{"compound": "C26H27NO4", "space_group": "P1, triclinic", "method": "r²SCAN+rVV10", "E_form [eV atom⁻¹]": -0.14}
{"compound": "Sc3IrGaAl2Ge2", "space_group": "Amm2, orthorhombic", "method": "r²SCAN", "imaginary dielectric function ε2 (interband only) at 3 eV": 19, "imaginary dielectric function ε2 (interband only) at 5 eV": 9.9}